MS1 predicts that trigonal InAl₅As₃P₃ in P3m1 has an effective mass of electrons of 0.34 m_0.
HSE gives trigonal K₂BaMnV₂O₈ in P3̄m1 (ε_biax = +1% in the (112̄0) plane) a calculated E_gap of 3.88 eV.
GGA-PBEsol predicts that KNaMnH6 in P42/mmc has a net magnetization of 0.33 μB/atom.
HSE06+D3 gives triclinic C₂H₇N₃O₂ in P1̄ (ε_biax = +1.2% in the (010) plane) a calculated E_gap of 5.23 eV.
PET-OMAD-S (machine-learned potential) gives Al7P3As3Sb in Imm2 a lowest ω_opt(Γ) (< 0 if imaginary) of 51.65 1/cm.
HISS gives triclinic C₄H₁₂I₄N₂ in P1̄ (at 3 GPa) (remark: doubtful) an effective mass of electrons of 1.21 m_0.
DD-r2SCANH gives cubic Ca₄Ga₆O₁₂S in I4̄3m a calculated minimum direct band gap of 5.650 eV and a median optical excitation energy of 11.92 eV.
EAM (force field) predicts that Co4PtCu in P-6 (remark: without LO-TO splitting) has a highest Γ-point phonon frequency of 307 1/cm.
TPSSh predicts that rhombohedral AgCN in R3m (ε_biax = +0.5% in the (112̄0) plane) has a calculated minimum direct band gap of 4.708 eV.
r²SCAN gives orthorhombic Ba₂ScBiHf₂O₉ in Cmmm (remark: doubtful) a hole effective mass mh* harmonically averaged over directions of 1.656 m_0.
r²SCAN predicts that tetragonal YSc₄N₅ in I4/m has a cell volume per atom of 12.1 Å³ per atom.
r²SCAN gives Hf₂CS MAX phase (ε_biax = -3% in the (0001) plane) a cell volume per atom of 14.2 Å³ per atom.
mBEEF gives tetragonal SrAu₂P₂ in I4/mmm (in the SrNi₂P₂ lattice) a density of electronic states g(E) within roughly 0.2 eV on either side of the Fermi level of 0.315 states/eV per atom.
HSEsol gives hexagonal Hf₂TaB₆ in P6/mmm a calculated E_gap of 0.00 eV.
r²SCAN predicts that tetragonal SnV₄CGe₄ in I4̄m2 has a volumetric mass density of 5.069 g/cm^3, an average nearest-neighbor distance ⟨dNN⟩ of 2.364 Å, a unit cell dimension a of 4.000 Å, a lattice parameter c of 25.60 Å and an average distance from the V site to its 4 nearest neighbors of 2.387 Å.
rMS-RPBEl predicts that rhombohedral Mg₂HfGeO₆ in R3 (ordering with R3 symmetry, 100% of pairs unlike) (remark: doubtful: it includes the strain energy of another functional's geometry) has an E − E(R3 order, 46% unlike pairs) of 8.107 meV per atom.